Computed values

- NiCu2Ga8 in C2/m: r2SCAN number of electrons in occupied 4p states per Ga atom 2.1, centroid of the occupied Ga 4p PDOS (E_F = 0) -4.29 eV
- tetragonal CaMgCdF6 in #102: HSE06 calculated E_g^dir 7.34 eV, calculated E_gap with SO coupling 7.12 eV
- monoclinic BaB4O6F2 in #9: r2SCAN number of electrons in occupied 5p states per Ba atom 6.0, VBM-referenced center of mass of the occupied Ba 5p partial DOS -9.88 eV, number of electrons in occupied 2p states per B atom 1.0, VBM-referenced center of mass of the occupied B 2p partial DOS -5.01 eV, number of electrons in occupied 2p states per O atom 5.0, VBM-referenced center of mass of the occupied O 2p partial DOS -2.89 eV
- orthorhombic LaAu3Zn2 in #63: r2SCAN magnitude of C_Q(Zn) 7.42 MHz, frequency of the uppermost Zn NQR line 2.06 MHz
- tetragonal MgPd14Sn in #123, 119Sn Mössbauer effect: r2SCAN δ(Sn) relative to CaSnO3 or SnO2 1.41 mm/s, ΔE_Q(Sn) 0.15 mm/s, EFG V_zz (Sn) -1.77 ×10²¹ V/m², asymmetry parameter of the electric field gradient at Sn 0.00
- rhombohedral LuMg3Rh4 in #166: r2SCAN Lu 5d PDOS at E_F (states/eV/Lu atom) 0.25, Lu 4f PDOS at E_F (states/eV/Lu atom) 0.005, Rh 4d PDOS at E_F (states/eV/Rh atom) 0.56
- monoclinic TiTaNb4 in #12: r2SCAN nearest-neighbour Nb–Nb distance 2.80 Å, nearest-neighbour Ta–Nb distance 2.85 Å, nearest-neighbour Ti–Nb distance 2.87 Å
- monoclinic La4AgC in #15: r2SCAN EFG V_zz (Ag) 3.98 ×10²¹ V/m², asymmetry parameter of the electric field gradient at Ag 0.76, EFG V_zz (C) -1.20 ×10²¹ V/m², asymmetry parameter of the electric field gradient at C 0.32
- tetragonal Pd5PtZn4 in #123: r2SCAN V/N 14.1 Å³ per atom
- La2Pt4GaSi3 in P-4m2: r2SCAN ε_1 at 633 nm -3.4, imaginary part of the relative permittivity at 633 nm 12
- trigonal ordered Zr0.5Ti1.5C in #164: r2SCAN ε″ (interband, 0.5 eV) 62, ε″ (interband, 0.75 eV) 37, ε″ (interband, 1 eV) 26, ε″ (interband, 1.25 eV) 18, ε″ (interband, 1.5 eV) 14, ε″ (interband, 2 eV) 11
- tetragonal Sm2CoGa8 in #123: r2SCAN average QTAIM charge of Sm 1.28 e, average QTAIM charge of Co -0.54 e, average QTAIM charge of Ga -0.25 e
- rhombohedral ordered Rb0.5Na0.5Br in #166: r2SCAN+rVV10 electron effective mass 0.36 mₑ
- tetragonal ordered PdIn0.75Ga0.25 in #123: r2SCAN Pd 4d PDOS at E_F (states/eV/Pd atom) 0.22, In 5s PDOS at E_F (states/eV/In atom) 0.11, In 5p PDOS at E_F (states/eV/In atom) 0.29, Ga 4s PDOS at E_F (states/eV/Ga atom) 0.17, Ga 4p PDOS at E_F (states/eV/Ga atom) 0.28
- tetragonal Ce2WC2 in #136: r2SCAN net magnetization 0.00 μ_B/atom
- monoclinic SrPd3Au9 in #12: r2SCAN calculated bandgap 0.00 eV
- tetragonal Ag5Zn in #123: r2SCAN nearest-neighbour Ag–Zn distance 2.74 Å, nearest-neighbour Ag–Ag distance 2.90 Å
- monoclinic C4H11GaN2S2 in #14: r2SCAN+rVV10 ΔH_f -0.27 eV/atom
- monoclinic Pb2ThCl8 in #8: HSE06 calculated bandgap 4.30 eV
- monoclinic Ag4Sb3Te8 in #12: r2SCAN+rVV10 Ag 4d PDOS at E_F (states/eV/Ag atom) 0.14, Sb 5s PDOS at E_F (states/eV/Sb atom) 0.083, Sb 5p PDOS at E_F (states/eV/Sb atom) 0.28, Te 5s PDOS at E_F (states/eV/Te atom) 0.017, Te 5p PDOS at E_F (states/eV/Te atom) 0.50
- rhombohedral Ba3MnPuS6 in #167: r2SCAN+rVV10 Drude plasma frequency 0.56 eV, v_F,rms 0.93 ×10⁵ m/s, ρ_0λ product 208 ×10⁻¹⁶ Ω m², lowest plasma frequency ω_p 0.37 eV, largest principal plasma frequency 0.81 eV, resistivity–mean free path product along the best axis 106 ×10⁻¹⁶ Ω m²
- rhombohedral K2PtTe3O12 in #166: r2SCAN EFG V_zz (K) 0.47 ×10²¹ V/m², asymmetry parameter of the electric field gradient at K 0.00, magnitude of C_Q(K) 0.681 MHz, frequency of the uppermost K NQR line 0.341 MHz, EFG V_zz (Te) -17.7 ×10²¹ V/m², asymmetry parameter of the electric field gradient at Te 0.09
- Zr3Fe2Rh in P4/mmm: r2SCAN B_0 127 GPa
- monoclinic C12H11ClN2O8 in #15: r2SCAN+rVV10 ΔH_f -0.32 eV/atom
- orthorhombic Ti2CrRh5 in #55: r2SCAN net magnetization 0.28 T, Fermi-level spin polarization 27 %
- triclinic C14H18CdO12S2 in #2: r2SCAN+rVV10 elastic tensor component C24 -0.1 GPa, elastic tensor component C25 3.2 GPa, elastic tensor component C26 -3.9 GPa, elastic tensor component C34 -16.2 GPa, elastic tensor component C35 14.6 GPa, elastic tensor component C36 -6.2 GPa
- rhombohedral Ta3Mo(PO4)6 in #146: r2SCAN+U V/N 14.3 Å³ per atom
- Na2NHSO3 in Pccn: r2SCAN energy above the convex hull 90 meV per atom, cohesive energy of the solid 3.97 eV/atom, crystal density 2.39 g/cm3
- cubic Ca6Sn2ON in #225: r2SCAN net magnetization 0.00 μ_B/atom
- tetragonal HgBeTe2 in #122: r2SCAN+rVV10 hole effective mass in the ab plane 0.51 mₑ, hole effective mass along c 0.49 mₑ
- Na6Ge2Se7 in C2/c: r2SCAN+rVV10 EFG V_zz (Ge) 4.27 ×10²¹ V/m², asymmetry parameter of the electric field gradient at Ge 0.27, magnitude of C_Q(Ge) 20.2 MHz, frequency of the uppermost Ge NQR line 3.35 MHz
- orthorhombic LaY2Co in #63: r2SCAN worst-axis ρ_0λ 34.9 ×10⁻¹⁶ Ω m²